First-principles data

We ran r2SCAN+rVV10 shifted to the HSE06 gap on C9H13NOS2 [P21/m] and found that its direct absorption onset at α = 1 μm⁻¹ is 3.85 eV, its computed absorption edge offset above E_g is 0.08 eV, its direct absorption onset at α = 10 μm⁻¹ is 3.91 eV, its absorption coefficient at 589 nm from direct transitions is 0.00 per μm and its ideal solar cell efficiency for a 0.5 μm thick absorber with direct absorption only is 0.2 %.
When BaNd2NiO5 [Immm] is calculated with r2SCAN+U shifted to the HSE06 gap (remark: 4f levels left out), the direct absorption onset at α = 1 μm⁻¹ is 4.38 eV, the computed absorption edge offset above E_g is 0.86 eV, the direct absorption onset at α = 10 μm⁻¹ is 5.01 eV, the absorption coefficient at 589 nm from direct transitions is 0.00 per μm and the ideal solar cell efficiency for a 0.5 μm thick absorber with direct absorption only is 0.1 %.
We ran r2SCAN+rVV10 shifted to the HSE06 gap on Cs2PaIBr5 [I4mm] and found that its direct absorption onset at α = 1 μm⁻¹ is 4.42 eV, its computed absorption edge offset above E_g is 1.08 eV, its direct absorption onset at α = 10 μm⁻¹ is 5.76 eV, its absorption coefficient at 589 nm from direct transitions is 0.00 per μm and its ideal solar cell efficiency for a 0.5 μm thick absorber with direct absorption only is 0.0 %.
We ran r2SCAN+rVV10 shifted to the HSE06 gap on RbTlBr2 [P4/mmm] and found that its direct absorption onset at α = 1 μm⁻¹ is 3.61 eV, its computed absorption edge offset above E_g is 0.90 eV, its direct absorption onset at α = 10 μm⁻¹ is 4.13 eV, its absorption coefficient at 589 nm from direct transitions is 0.00 per μm and its ideal solar cell efficiency for a 0.5 μm thick absorber with direct absorption only is 0.7 %.
We ran r2SCAN+rVV10 shifted to the HSE06 gap on RbTl2HoBr6 [R3] (remark: 4f levels left out) and found that its direct absorption onset at α = 1 μm⁻¹ is 4.98 eV, its computed absorption edge offset above E_g is 0.17 eV, its direct absorption onset at α = 10 μm⁻¹ is 4.98 eV, its absorption coefficient at 589 nm from direct transitions is 0.00 per μm and its ideal solar cell efficiency for a 0.5 μm thick absorber with direct absorption only is 0.0 %.
We ran r2SCAN+U shifted to the HSE06 gap on BaFe2(SeO3)4 [P2/c] and found that its direct absorption onset at α = 1 μm⁻¹ is 3.60 eV, its computed absorption edge offset above E_g is 0.09 eV, its direct absorption onset at α = 10 μm⁻¹ is 3.89 eV, its absorption coefficient at 589 nm from direct transitions is 0.00 per μm and its ideal solar cell efficiency for a 0.5 μm thick absorber with direct absorption only is 0.9 %.
When Li6CuF8 [I4/mmm] is calculated with r2SCAN shifted to the HSE06 gap, the direct absorption onset at α = 1 μm⁻¹ is 4.36 eV, the computed absorption edge offset above E_g is 0.10 eV, the direct absorption onset at α = 10 μm⁻¹ is 7.88 eV, the absorption coefficient at 589 nm from direct transitions is 0.00 per μm and the ideal solar cell efficiency for a 0.5 μm thick absorber with direct absorption only is 0.0 %.
When CuSiF6·4H2O [P21/c] is calculated with r2SCAN+rVV10 shifted to the HSE06 gap, the direct absorption onset at α = 1 μm⁻¹ is 5.33 eV, the computed absorption edge offset above E_g is 0.16 eV, the direct absorption onset at α = 10 μm⁻¹ is 7.48 eV, the absorption coefficient at 589 nm from direct transitions is 0.00 per μm and the ideal solar cell efficiency for a 0.5 μm thick absorber with direct absorption only is 0.0 %.
We ran r2SCAN+rVV10 shifted to the HSE06 gap on C12H19BO3 [P-1] and found that its direct absorption onset at α = 1 μm⁻¹ is 4.88 eV, its computed absorption edge offset above E_g is 0.09 eV, its direct absorption onset at α = 10 μm⁻¹ is 4.92 eV, its absorption coefficient at 589 nm from direct transitions is 0.00 per μm and its ideal solar cell efficiency for a 0.5 μm thick absorber with direct absorption only is 0.0 %.
When RbYF4 [Cmcm] is calculated with r2SCAN shifted to the HSE06 gap, the direct absorption onset at α = 1 μm⁻¹ is 8.44 eV, the computed absorption edge offset above E_g is 0.12 eV, the direct absorption onset at α = 10 μm⁻¹ is 10.03 eV, the absorption coefficient at 589 nm from direct transitions is 0.00 per μm and the ideal solar cell efficiency for a 0.5 μm thick absorber with direct absorption only is 0.0 %.
We ran r2SCAN+rVV10 shifted to the HSE06 gap on Cs2PaI4Cl2 [C2/m] and found that its direct absorption onset at α = 1 μm⁻¹ is 4.47 eV, its computed absorption edge offset above E_g is 1.24 eV, its direct absorption onset at α = 10 μm⁻¹ is 5.51 eV, its absorption coefficient at 589 nm from direct transitions is 0.00 per μm and its ideal solar cell efficiency for a 0.5 μm thick absorber with direct absorption only is 0.1 %.
When Tl2CaMnCl6 [R-3] is calculated with r2SCAN+U+rVV10 shifted to the HSE06 gap, the direct absorption onset at α = 1 μm⁻¹ is 5.28 eV, the computed absorption edge offset above E_g is 0.13 eV, the direct absorption onset at α = 10 μm⁻¹ is 5.57 eV, the absorption coefficient at 589 nm from direct transitions is 0.00 per μm and the ideal solar cell efficiency for a 0.5 μm thick absorber with direct absorption only is 0.0 %.
We ran r2SCAN+rVV10 shifted to the HSE06 gap on Rh(NH3)3Cl3 [P21/m] and found that its direct absorption onset at α = 1 μm⁻¹ is 4.52 eV, its computed absorption edge offset above E_g is 0.15 eV, its direct absorption onset at α = 10 μm⁻¹ is 4.73 eV, its absorption coefficient at 589 nm from direct transitions is 0.00 per μm and its ideal solar cell efficiency for a 0.5 μm thick absorber with direct absorption only is 0.0 %.
When Na(N2H4)2(BH4) [Cc] is calculated with r2SCAN shifted to the HSE06 gap, the direct absorption onset at α = 1 μm⁻¹ is 6.82 eV, the computed absorption edge offset above E_g is 0.04 eV, the direct absorption onset at α = 10 μm⁻¹ is 7.42 eV, the absorption coefficient at 589 nm from direct transitions is 0.00 per μm and the ideal solar cell efficiency for a 0.5 μm thick absorber with direct absorption only is 0.0 %.
When SrP2O6 [C2/c] is calculated with r2SCAN shifted to the HSE06 gap, the direct absorption onset at α = 1 μm⁻¹ is 8.24 eV, the computed absorption edge offset above E_g is 0.65 eV, the direct absorption onset at α = 10 μm⁻¹ is 9.04 eV, the absorption coefficient at 589 nm from direct transitions is 0.00 per μm and the ideal solar cell efficiency for a 0.5 μm thick absorber with direct absorption only is 0.0 %.
When Mn2Ti2O5Br2 [I4/mmm] is calculated with r2SCAN+U+rVV10 shifted to the HSE06 gap, the direct absorption onset at α = 1 μm⁻¹ is 3.24 eV, the computed absorption edge offset above E_g is 0.28 eV, the direct absorption onset at α = 10 μm⁻¹ is 4.00 eV, the absorption coefficient at 589 nm from direct transitions is 0.00 per μm and the ideal solar cell efficiency for a 0.5 μm thick absorber with direct absorption only is 2.5 %.
We ran r2SCAN+U shifted to the HSE06 gap on Li2Fe(HPO4)(PO4) [P21] and found that its direct absorption onset at α = 1 μm⁻¹ is 3.96 eV, its computed absorption edge offset above E_g is 0.05 eV, its direct absorption onset at α = 10 μm⁻¹ is 4.06 eV, its absorption coefficient at 589 nm from direct transitions is 0.00 per μm and its ideal solar cell efficiency for a 0.5 μm thick absorber with direct absorption only is 0.0 %.
We ran r2SCAN shifted to the HSE06 gap with spin–orbit coupling on NaBiSi2O6 [C2/c] and found that its direct absorption onset at α = 1 μm⁻¹ is 4.65 eV, its computed absorption edge offset above E_g is 0.00 eV, its direct absorption onset at α = 10 μm⁻¹ is 4.97 eV, its absorption coefficient at 589 nm from direct transitions is 0.00 per μm and its ideal solar cell efficiency for a 0.5 μm thick absorber with direct absorption only is 0.0 %.
When LiAuF6 [R-3] is calculated with r2SCAN shifted to the HSE06 gap, the direct absorption onset at α = 1 μm⁻¹ is 4.37 eV, the computed absorption edge offset above E_g is 0.09 eV, the direct absorption onset at α = 10 μm⁻¹ is 4.57 eV, the absorption coefficient at 589 nm from direct transitions is 0.00 per μm and the ideal solar cell efficiency for a 0.5 μm thick absorber with direct absorption only is 0.0 %.
We ran r2SCAN+rVV10 shifted to the HSE06 gap on Li2SrNpBr8 [P-1] and found that its direct absorption onset at α = 1 μm⁻¹ is 3.10 eV, its computed absorption edge offset above E_g is 0.24 eV, its direct absorption onset at α = 10 μm⁻¹ is 4.47 eV, its absorption coefficient at 589 nm from direct transitions is 0.00 per μm and its ideal solar cell efficiency for a 0.5 μm thick absorber with direct absorption only is 3.5 %.
When Na2AgAcCl6 [R3] is calculated with r2SCAN+rVV10 shifted to the HSE06 gap, the direct absorption onset at α = 1 μm⁻¹ is 5.75 eV, the computed absorption edge offset above E_g is 0.60 eV, the direct absorption onset at α = 10 μm⁻¹ is 6.27 eV, the absorption coefficient at 589 nm from direct transitions is 0.00 per μm and the ideal solar cell efficiency for a 0.5 μm thick absorber with direct absorption only is 0.0 %.
When C6H16N6O10Zn [C2/c] is calculated with r2SCAN+rVV10 shifted to the HSE06 gap, the direct absorption onset at α = 1 μm⁻¹ is 5.40 eV, the computed absorption edge offset above E_g is 0.23 eV, the direct absorption onset at α = 10 μm⁻¹ is 6.76 eV, the absorption coefficient at 589 nm from direct transitions is 0.00 per μm and the ideal solar cell efficiency for a 0.5 μm thick absorber with direct absorption only is 0.0 %.
When Cs3Ag2ScCl8 [P-3m1] is calculated with r2SCAN+rVV10 shifted to the HSE06 gap, the direct absorption onset at α = 1 μm⁻¹ is 4.68 eV, the computed absorption edge offset above E_g is 0.04 eV, the direct absorption onset at α = 10 μm⁻¹ is 4.74 eV, the absorption coefficient at 589 nm from direct transitions is 0.00 per μm and the ideal solar cell efficiency for a 0.5 μm thick absorber with direct absorption only is 0.0 %.
We ran r2SCAN shifted to the HSE06 gap on K2TcBr2F4 [C2/m] and found that its direct absorption onset at α = 1 μm⁻¹ is 4.07 eV, its computed absorption edge offset above E_g is 0.36 eV, its direct absorption onset at α = 10 μm⁻¹ is 4.14 eV, its absorption coefficient at 589 nm from direct transitions is 0.00 per μm and its ideal solar cell efficiency for a 0.5 μm thick absorber with direct absorption only is 0.1 %.